Calculated properties

Compound & Symmetry & Functional & Result \\
\hline
La$_{3}$Rh$_{4}$In$_{7}$ & C2/m, No. 12 & r2SCAN & 5s orbital population per In atom (occupied states) 1.1; band center ε_5s − E$_{F}$ of occupied In states -5.75 eV; 5p orbital population per In atom (occupied states) 1.9; band center ε_5p − E$_{F}$ of occupied In states -2.74 eV \\
CaY2S4 & Pnma & r2SCAN shifted to the HSE06 gap & static refractive index n(0) 2.36; high-frequency dielectric constant ε$_{∞}$ 5.55; refractive index at 589 nm 2.48; double refraction at long wavelengths 0.046; Δn at 589 nm 0.055; energy at which direct absorption first reaches 1 per micrometre 3.37 eV \\